First-principles data

| formula | space group | method | remark | E_form [eV atom⁻¹] |
|---|---|---|---|---|
| CdZn6O7 | R3m | r²SCAN+D4 | doubtful: it includes the strain energy of another functional's geometry | -1.57 |